Simulation summary

DD-PBE0 on r2SCAN geometries predicts that an Ru atom inserted into amorphous HfAl2O5 (average of the lowest-energy sites of the cells) (remark: not checked against measurements; a learned potential made the glass) has a transition level (+4/+3) above Ev of 1.94 eV, a triple donor level (+3/+2) above Ev of 2.73 eV, a transition level (+2/0) above Ev of 4.50 eV and an acceptor level (0/-1) above Ev of 5.04 eV.

harmonic transition-state theory on optB88-vdW//rev-vdW-DF2 gives the reaction Ta((CH3)3CN)* → Ta(CH3C(CH2)(CH3)N)* + H* on N-terminated ε-TaN(10-11) (remark: the same calculation in rev-vdW-DF2 missed its lab check on barriers) a log10 kf(200 °C) in s⁻¹ of 9.3, a log10 kf(300 °C) in s⁻¹ of 9.9, a log10 kf(400 °C) in s⁻¹ of 10.3 and a log10(k_rev/s⁻¹) at 300 °C, per site at unit coverages of 1.6.

rev-vdW-DF2 predicts that the band of the Si-H stretch of SiH bonded to three Si (one mode per cell) at the reacting site after the step Si-H* + SiMe3Cl → Si-SiMe3* + HCl on H-saturated Si(100)-2×1 (two H per dimer, one on each Si) (computational cell 1.2 nm² in area) (remark: the product may have lower forms) has a wave number (harmonic) of 2107 cm⁻¹.

RPBE + defect scattering theory gives Si on Mo's site in Mo5Si3 in I4/mcm (the 4b Mo site) (remark: not checked against measurements) an isotropic average of the dilute-limit defect resistivity per at.% of 25.5 μΩ cm per at.%.

ωB97M-V//ωB97X-D3(BJ) gives gaseous CH3SiH(O)CH3 (remark: not checked against measurements) an IP_ad (cation rearranges during geometry optimization) of 5.09 eV.

r²SCAN predicts that an In atom inserted into amorphous Al3O3N (charge state q = +3, lowest-energy site per supercell, averaged over supercells) (remark: a learned potential made the glass) has a Bader charge of In of 1.81 e and a M_tot of 0 Bohr magnetons.

r2SCAN+rVV10//rev-vdW-DF2 gives the reaction CHCCHC* + O* → CCHCC* + OH* on Co(0001) (remark: not checked against measurements; its magnetic state may differ from rev-vdW-DF2's) a reaction energy with each species adsorbed separately of 0.37 eV.

PBE0-D3(BJ) on r2SCAN+rVV10 geometries predicts that the reaction Al-N + HCl → Al-Cl + H-N of one molecule with one Al-N bond in amorphous AlN network (for one 1.92 Å bond chosen as representative, with 4 N around the Al under attack and 4 Al around the leaving N, at 102°, 106° and 124° to the bond) (remark: a learned potential made the glass) has a calculated electronic gap of the cell at k = 0 before the gas molecule enters of 4.45 eV.

r2SCAN+rVV10 gives Hf0.5Zr0.5O2 (Pca2₁) doped with Ti at 6.25% of the cation sublattice (film orientation (001), -1% biaxial strain, Hf15Zr15Ti2O64 simulation cell, one quasi-random structure) a density ρ of 8.185 g/cm³ and an effective polar optical phonon frequency of 310 cm⁻¹.

PBEsol predicts that the band of the wag of NH2 bonded to Mo (mixed with the Mo-N stretch of NH2 bonded to Mo; one mode per cell) at the reacting site after the step N-MoCl4* + NH3 → N-MoCl3(NH2)* + HCl (earlier: MoCl5 binds at N-H and loses Cl as HCl; one surface proton had also moved) on β-Si3N4(0001) with 6.0 NH2 and 6.0 NH per nm² (1.5 nm² cell) (remark: such values missed their lab check in r2SCAN+rVV10; the product may have lower forms; less sure, as it couples to atoms that were held) has a wave number (harmonic) of 503 cm⁻¹.

r2SCAN-D4/SMD//B3LYP-D4 gives the reaction HF + Si(OH)(GeH3)(SiH3)2 → SiF(OH)(GeH3)(SiH3) + SiH4 in aqueous solution (1 M undissociated species in pure water, implicit solvent only) (remark: checked against only a few measurements; the continuum hydrates HF too weakly) a G(products) − G(reactants) at 25 °C of -128.3 kJ/mol.

BEEF-vdW on rescaled rev-vdW-DF2 geometries predicts that inward diffusion of H at the Si-terminated MnP-type RhSi(011) surface (axes b < a < c, 1.3 H atoms/nm², from its most stable site up to 2.15 Å deep to that 2.15 to 4.3 Å deep) (remark: not checked against measurements) has an overall activation barrier Ea (not ZPE-corrected) of 0.44 eV.

ωB97M-V//ωB97X-D3(BJ) gives gaseous GaMe2(SiCl3) (name: dimethyl(trichlorosilyl)gallium) a contribution of chlorine 3p atomic orbitals to the molecular orbital that loses an electron on vertical ionization of 32 %, a contribution of carbon 2p atomic orbitals to the molecular orbital that loses an electron on vertical ionization of 17 %, a contribution of gallium 4p atomic orbitals to the molecular orbital that loses an electron on vertical ionization of 16 %, a contribution of silicon 3p atomic orbitals to the molecular orbital that loses an electron on vertical ionization of 16 %, a contribution of silicon 3s atomic orbitals to the molecular orbital that loses an electron on vertical ionization of 8 % and a fraction of the vertically ionized orbital outside the occupied free-atom shells of 6 %.

scalar-relativistic r2SCAN predicts that an isolated Ti⁰–Cr⁰ atom pair (lowest-energy electronic solution found, vs. two non-interacting atoms) (remark: not checked against measurements; r2SCAN's free Ti atom has a configuration that isn't the lowest in CCSD(T)) has an interaction energy at a separation of 1.4 Å of 3.280 eV, an interaction energy at a separation of 1.5 Å of 0.894 eV, an interaction energy at a separation of 1.6 Å of -0.074 eV and an interaction energy at a separation of 1.8 Å of -0.741 eV.

HISS gives a peroxide defect formed by hole self-trapping (charge state +2) in a-InGaZnO4 (cooling rate 270 K/ps) (on atoms within a few Å of an O site at the top of the valence band, originally bonded to Zn at 1.94 Å, Zn at 1.99 Å, Zn at 2.00 Å, In at 2.22 Å, Fermi level at the conduction band minimum, against the perfect film) (remark: a learned potential made the glass; not checked against measurements, and a related check on crystals missed; one site in one model) a formation energy at charge +2 of 4.53 eV.

RPBE predicts that interstitial B at the coincidence interface of Al-terminated θ-CuAl2(001) with TiN(001) (one solute atom per 0.72 nm², with TiN strained 0.3% and 0.3% to fit a 1:4 surface-cell match at 0° rotation) (remark: not checked against measurements; an idealized interface, with no sites tried inside the TiN) has a most negative segregation energy from an interstitial site in bulk CuAl2 (negative if segregation is favoured) of -0.23 eV.

r2SCAN + T-matrix and Boltzmann transport gives a Zn-for-C substitution (Zn(C)) in 4H-silicon carbide (4H polytype, C(h) site, q = -1, 1 unpaired electron, no phonon-carrier scattering, defect concentration 1×10²⁰ cm⁻³, directionally averaged) (remark: this method missed its lab check on dopants that give free carriers; the defect's scattering is probably a little low; leaves out scattering by the defect's spin or reorientation; rough, as its electronic state depends on the k-points) a LTC at 300 K with the defect modelled solely by changes in interatomic force constants of 134 W/m·K.

PBE0-D3(BJ)//ωB97X-D3(BJ) gives the gas-phase dissociative electron attachment e⁻ + SiH2FI → SiHFI⁻ + H (remark: not checked against measurements) a thermochemical threshold at 0 K of 1.40 eV.

B2GP-PLYP-D3(BJ)//ωB97X-D3(BJ) gives the gas-phase dissociation NEt → H2CN + CH3 (parent molecule: ethylnitrene) (remark: not checked against measurements) a bond dissociation energy at 0 K of 0.92 eV.

scalar-relativistic PBE0 gives an isolated Sc⁰–Sr⁰ atom pair (energy: CM frame, scattering: classical, potential: repulsive part, state: lowest found) (remark: not checked against measurements) a cross section for momentum transfer at an energy of 100 eV of 4.28 Å², a cross section for momentum transfer at an energy of 300 eV of 2.54 Å², a cross section for momentum transfer at an energy of 1000 eV of 1.28 Å² and a cross section for momentum transfer at an energy of 3000 eV of 0.615 Å².

r2SCAN+rVV10 gives a C atom (bonded to N and 2 C; 3.2 Å above the adsorbate-free surface's top heavy atom) of intact adsorbed benzotriazole on NiAl(110) (clean surface) (surface concentration Γ = 1.08 nm⁻²) a bond length d(C-N) of 1.37 Å, a d_min(C–C) of 1.39 Å and a longest C–C bond of 1.41 Å.

r2SCAN+rVV10 predicts that Ba-doped polar orthorhombic HfO2 (Pca2₁) with Ba on 6.25% of cation sites and charge-compensating vacancies on 3.12% of O sites (zero external stress, single Hf30Ba2O62 SQS cell, lowest-lying free (unconstrained) switching path found, 32-f.u. cell) has a saddle-point volume per cation site of 33.46 Å³ and a calculated band gap (at the transition state) of 4.5 eV.

transition-state theory on rev-vdW-DF2//r2SCAN+rVV10 (no better than guessing on published processes) gives the initial uptake of bis(cyclopentadienyl)dimethylhafnium with no inhibitor on Cu2O(100) (native Cu oxide model, 5.6 bridging OH/nm²) vs. a-SiO2 (4.1 OH/nm²) (precursor supplied at 10 Pa) (remark: this method missed its lab check on sticking probabilities; first steps on ideal surfaces, not a film's selectivity; one patch of a glass that a learned potential made; the slab has a lower form; this approach missed its lab check on selectivity) a log₁₀ of the uptake-rate ratio of oxidized Cu to SiO2 at 150 °C of -3.4, a log₁₀ of the uptake-rate ratio of oxidized Cu to SiO2 at 250 °C of -4.0 and a log₁₀ of the uptake-rate ratio of oxidized Cu to SiO2 at 350 °C of -4.0.

HSE06 gives H_i in a-Ga2O3 (model 4 (180 atoms/cell), Fermi level at EC, reservoir ½H2) (remark: a learned potential made the glass; not checked against measurements; includes a lasting rearrangement of the glass) a ΔEf of OH adjacent to two trapped electrons at its lowest-energy site (q = -1) of -0.23 eV.